Calculated properties

Q: What does PBE (216 sites) and PyCCE give for the NV defect (q = −1) in (+1, +1, 0)%-strained diamond with Si in each of three side positions (0.5% of C as C-13, 10% of Si as Si-29)?
A: The isotropic ¹³C HFCC at C1 is 135 MHz, the number of nuclear memories per center is 0.428, the T_2* is 3.78 µs and the T_2 (Hahn echo) is 1.96 ms.